Calculations on MnNi5Ga4 (space group P4/mmm) with BEEF-vdW yield a heat of formation of -0.3 eV/atom.